Computed values

When an inhibitor layer of HCOOH (bound by HCOOH → CHO2* + ½ H2) on clean (100) surface of TiN (A = 1.78 nm² per cell) is calculated with optB88-vdW//r2SCAN+rVV10 (remark: r2SCAN+rVV10 missed its lab check on layers' densities and losses; its electronic state is in doubt), the differential reaction energy per molecule between coverages of 3.9 and 4.5 nm⁻² is -2.37 eV, the differential reaction energy per molecule between coverages of 4.5 and 5 nm⁻² is -2.36 eV, the differential reaction energy per molecule between coverages of 5 and 5.6 nm⁻² is -2.25 eV and the differential reaction energy per molecule between coverages of 5.6 and 6.2 nm⁻² is -0.18 eV. When an ordered monolayer of the thiol C10H5F17S (R-SH → RS* + H*, R = 1H,1H,2H,2H-perfluorodecyl, H* on a surface anion) on bare (0001) surface of α-Al2O3 is calculated with BEEF-vdW on rev-vdW-DF2 geometries (remark: not checked against measurements; a small difference, which magnifies errors), the incremental reaction energy per added molecule (2.56 → 3.41 nm⁻², negative if exothermic) is -1.6 eV. When an ordered monolayer of the thiol C6H6S (R-SH → RS* + ½ H2, R = phenyl) on pristine W(110) is calculated with optB88-vdW on rev-vdW-DF2 geometries (remark: not checked against measurements; a small difference, which magnifies errors), the incremental reaction energy per added molecule (3.54 → 4.04 nm⁻², negative if exothermic) is -1.9 eV and the incremental reaction energy per added molecule (4.04 → 4.72 nm⁻², negative if exothermic) is -2.9 eV. We ran r2SCAN+rVV10 on an inhibitor layer of chlorotrimethylsilane (bound by SiMe3Cl + H* → SiC3H9* + HCl) on amorphous HfO2 surface with an OH density of 6.7 nm⁻² (A = 1.19 nm² per cell) (remark: this method missed its lab check on layers' densities and losses; one patch of a glass that a learned potential made) and found that its differential reaction energy per molecule between coverages of 0 and 0.8 nm⁻² is -0.29 eV, its differential reaction energy per molecule between coverages of 0.8 and 1.7 nm⁻² is -0.34 eV, its differential reaction energy per molecule between coverages of 1.7 and 2.5 nm⁻² is -0.02 eV and its differential reaction energy per molecule between coverages of 2.5 and 3.3 nm⁻² is 0.25 eV. We ran rev-vdW-DF2 on an ordered monolayer of the phosphonic acid C6H7O3P (R-PO(OH)2 → RPO3H* + ½ H2, R = phenyl) on pristine Cu(100) (remark: not checked against measurements; a small difference, which magnifies errors) and found that its incremental reaction energy per added molecule (3.94 → 4.51 nm⁻², negative if exothermic) is -1.5 eV. We ran ωB97M-V//r2SCAN+rVV10 on an inhibitor layer of butanoic acid (bound by nPrCOOH + OH* → C4H7O2* + H2O) on amorphous SiO2 with 4.1 OH per nm² (1.45 nm² cell) (remark: r2SCAN+rVV10 missed its lab check on layers' densities and losses; one patch of a glass that a learned potential made; the slab has a lower form) and found that its differential reaction energy per molecule between coverages of 0 and 0.7 nm⁻² is -0.34 eV, its differential reaction energy per molecule between coverages of 0.7 and 1.4 nm⁻² is -0.14 eV, its differential reaction energy per molecule between coverages of 1.4 and 2.1 nm⁻² is 0.13 eV, its differential reaction energy per molecule between coverages of 2.1 and 2.8 nm⁻² is -0.19 eV, its differential reaction energy per molecule between coverages of 2.8 and 3.4 nm⁻² is 0.07 eV and its differential reaction energy per molecule between coverages of 3.4 and 4.1 nm⁻² is 0.36 eV. When an inhibitor layer of hexafluoroacetylacetone (enol) (bound by Hhfac → C5HO2F6* + ½ H2) on bare Mo(110) surface (A = 1.54 nm² per cell) is calculated with rev-vdW-DF2//r2SCAN+rVV10 (remark: r2SCAN+rVV10 missed its lab check on layers' densities and losses), the differential reaction energy per molecule between coverages of 0 and 0.7 nm⁻² is -3.86 eV, the differential reaction energy per molecule between coverages of 0.7 and 1.3 nm⁻² is -3.85 eV, the differential reaction energy per molecule between coverages of 1.3 and 2 nm⁻² is -3.35 eV, the differential reaction energy per molecule between coverages of 2 and 2.6 nm⁻² is -2.30 eV and the differential reaction energy per molecule between coverages of 2.6 and 3.3 nm⁻² is 2.00 eV. We ran r2SCAN+rVV10 on an inhibitor layer of butylsilane (bound by SiH3(nBu) → SiC4H10* + H2) on bare Ru(0001) (1.57 nm² cell) (remark: this method missed its lab check on layers' densities and losses; some protons have moved) and found that its differential reaction energy per molecule between coverages of 5.1 and 5.7 nm⁻² is -1.49 eV and its differential reaction energy per molecule between coverages of 5.7 and 6.3 nm⁻² is -1.90 eV.